Cu2MoTe4 [I-42m, #121]
functional: r2SCAN with spin–orbit coupling
remark: The undoped crystal's own electrons and holes change the coefficient by 10 μV/K or more up to 10¹⁹ per cm³ at 600 K and up to 10²⁰ at 900 K, and the second set's often at heavier doping and lower temperature too. Those values hang on the gap, and on giving electrons and holes the same relaxation time. r2SCAN usually makes a gap too narrow. HSE06 gives these bands a gap of 0.71 eV
S (undoped, τ ∝ 1/DOS, 300 K): 575 μV K⁻¹
S (undoped, τ ∝ 1/DOS, 600 K): 335 μV K⁻¹
S (undoped, τ ∝ 1/DOS, 900 K): 244 μV K⁻¹

Pt3Ga7 [Im-3m]
functional: HSE06 with spin–orbit coupling
S (undoped, τ ∝ 1/DOS, 300 K): -9 μV K⁻¹
S (undoped, τ ∝ 1/DOS, 600 K): -18 μV K⁻¹
S (undoped, τ ∝ 1/DOS, 900 K): -25 μV K⁻¹